{"compound": "MgNi2Sb", "space_group": "Fm-3m, no. 225", "system": "(110) face, 6.5 Å film", "method": "LDA", "workfunction [eV]": 4.36}
{"compound": "Sc2Al3Ge2", "system": "film with its surfaces parallel to the (100) planes, about 10 Å thick (on the ordered crystal's own axes), with Ga for the outermost Al", "method": "mBEEF", "workfunction [eV]": 4.21}
{"compound": "Ti5CN4", "space_group": "I4/mmm, no. 139", "system": "(110) face, 4.2 Å film", "method": "HSE", "workfunction [eV]": 2.60}
{"compound": "ZrCo6Si6", "space_group": "P6/mmm", "system": "(10-11) surface, 11.0 Å film", "method": "r²SCAN", "workfunction [eV]": 5.01}
{"compound": "ScAl2", "space_group": "P6/mmm, no. 191", "system": "(11-20) face, 6.7 Å film", "method": "HSE", "workfunction [eV]": 4.32}
{"compound": "YScCu", "space_group": "I4mm, no. 107", "system": "(110) face, 14.1 Å film", "method": "r²SCAN", "workfunction [eV]": 3.04}
{"compound": "TaCo4Al5", "space_group": "P4/mmm, no. 123", "system": "(110) face, 6.0 Å film", "method": "HSE", "workfunction [eV]": 4.56}
{"compound": "HfNi8", "space_group": "I4/mmm, no. 139", "system": "(100) face, 7.6 Å film", "method": "vdW-DF-C09", "workfunction [eV]": 4.39}
{"compound": "La2Pd2Ge", "system": "film with its surfaces parallel to the (100) planes, about 11 Å thick (on the ordered crystal's own axes)", "method": "rev-vdW-DF2", "workfunction [eV]": 2.91}
{"compound": "NiSnSb", "space_group": "R-3m, no. 166", "system": "(0001) face, 7.0 Å film", "method": "r2SCAN+rVV10", "workfunction [eV]": 4.46}
{"compound": "MnFePdNi", "space_group": "P3m1", "system": "(11-20) surface, 6.4 Å film", "method": "GGA-PBEsol", "remark": "doubtful", "workfunction [eV]": 4.37}
{"compound": "Ga2SnBi2", "space_group": "I4/mmm", "system": "(101) surface, 11.2 Å film", "method": "HISS", "workfunction [eV]": 4.27}
{"compound": "SrAg2InGa", "space_group": "Imm2, no. 44", "system": "(010) face, 6.7 Å film", "method": "GGA-PBEsol", "workfunction [eV]": 3.78}
{"compound": "In2AlN2P", "space_group": "Imm2, no. 44", "system": "(010) face, 10.0 Å film", "method": "mBEEF", "workfunction [eV]": 3.88}
{"compound": "NaAlP2Se6", "system": "neutral Na vacancy in a sheet, 40-atom cell", "method": "WC", "workfunction [eV]": 6.05}
{"compound": "MnPdNiGa", "space_group": "I-4m2, no. 119", "system": "(100) face, 5.7 Å film", "method": "MGGAC", "workfunction [eV]": 4.37}
{"compound": "VSn2Se6", "space_group": "C2/m, no. 12", "system": "2D sheet, 2 layers", "method": "rev-vdW-DF2", "workfunction [eV]": 5.63}
{"compound": "BaAgZn2", "space_group": "R-3m, no. 166", "system": "(11-20) face, 4.5 Å film", "method": "MS-PBEl", "workfunction [eV]": 2.74}
{"compound": "InBiO2", "system": "film with its surfaces parallel to the (10-10) planes, about 9 Å thick (on the ordered crystal's own axes)", "method": "v2-sregTM", "workfunction [eV]": 4.25}
{"compound": "ZrInTe", "space_group": "I4/mmm, no. 139", "system": "(100) face, 6.0 Å film", "method": "HSE", "workfunction [eV]": 4.14}
{"compound": "Ni4Au2Sn7", "space_group": "C2/m, no. 12", "system": "(100) face, 13.2 Å film", "method": "optPBE-vdW", "workfunction [eV]": 4.62}
{"compound": "YbOBr", "space_group": "P4/nmm", "system": "sheet, 3 layers", "method": "r2SCAN+D4", "workfunction [eV]": 7.12}
{"compound": "IrSn2", "space_group": "Fm-3m", "system": "(311) surface, 9.6 Å film", "method": "GGA-PBEsol", "workfunction [eV]": 4.63}
{"compound": "FeCo4Ni4", "space_group": "I4/mmm, no. 139", "system": "(001) face, 6.9 Å film", "method": "GGA-PBEsol", "workfunction [eV]": 4.86}
{"compound": "AuSn2", "space_group": "C2/c", "system": "(001) surface, 10.7 Å film", "method": "vdW-DF2", "workfunction [eV]": 4.60}
{"compound": "LaIrO4", "space_group": "P2_1/c, no. 14", "system": "(001) face, 11.1 Å film", "method": "r2SCAN+rVV10", "workfunction [eV]": 4.30}
{"compound": "YAu4", "space_group": "C2/m, no. 12", "system": "(110) face, 10.6 Å film", "method": "HISS", "workfunction [eV]": 4.69}
{"compound": "La5As4S", "space_group": "I4/mmm, no. 139", "system": "(110) face, 9.1 Å film", "method": "r2SCAN+D4", "workfunction [eV]": 2.97}
{"compound": "gamma-MnO2", "space_group": "C2/m, no. 12", "system": "(001) face, 6.0 Å film", "method": "GGA-PBEsol", "remark": "not the ground state; doubtful", "workfunction [eV]": 6.64, "expt.": "MnO2 (β, P42/mnm): work function = 5.38 eV (pyrolytic, high vacuum after heat treatment)"}
{"compound": "KAgInCl6", "space_group": "C2, no. 5", "system": "(100) face, 10.4 Å film", "method": "LDA", "workfunction [eV]": 6.71}
{"compound": "CaSc2Pd2", "space_group": "P4/mbm, no. 127", "system": "(100) face, 3.9 Å film", "method": "HSE", "workfunction [eV]": 3.30}
{"compound": "NbW", "space_group": "Fd-3m", "system": "(111) surface, 11.1 Å film", "method": "HISS", "workfunction [eV]": 3.52}